With PBEsol, we obtain for the band of the twist of SiH2 bonded to C and Si (one mode per cell) at the reacting site after the step Si2H6(g) → Si2H5* + H* (at the two atoms of one dimer (bare Si and bare C)) on adsorbate-free Si(001)-(2x1) (2.4 nm² per periodic cell) (remark: not checked against measurements; the product may have lower forms; rough, from few k-points) an absolute IR intensity A per cell (E ∥ surface, both directions summed) of 300 km/mol.
With rev-vdW-DF2, we obtain for the band of the bend of OH bonded to Si (one mode per cell) at the reacting site after the step O-H* + O-Hf(NEtMe)3* → (O)2Hf(NEtMe)2* + HNEtMe (earlier: Hf(NEtMe)4 binds at O-H and loses NEtMe as HNEtMe) on a-SiO2 (4.1 OH/nm²) (1.5 nm² per periodic cell) (remark: not checked against measurements; one small patch, and a learned potential made the glass; the product may have lower forms) an infrared intensity I⊥ (per cell, field perpendicular to the surface plane) of 2.5 km/mol.
Calculations on the band of the antisymmetric N-H stretch of weakly hydrogen-bonded NH2 bonded to Si (2 modes per cell) at the reacting site before the step N-H* + SiH3(NiPr2) → N-SiH3* + HNiPr2 on NH2/NH-terminated β-Si3N4(0001) (6.0 NH2 nm⁻², 6.0 NH nm⁻²) (1.5 nm² per periodic cell) with PBEsol (remark: not checked against measurements) yield an infrared intensity I⊥ (per cell, field perpendicular to the surface plane) of 15 km/mol.